compound  space group  system  theory  average electron effective mass [m_0]
C6H2Cl2O4  P2_1/c  at p = 1.5 GPa  PBEsol+D3(BJ)  2.17
YOI  R-3m  under biaxial strain of +2.4% in the (0001) plane  LDA  1.30
ordered Mg0.5Cd0.5S0.25Se0.75  P3m1  -  r2SCAN  0.18
X2-Y2SiO5  -  -  PBEsol  0.54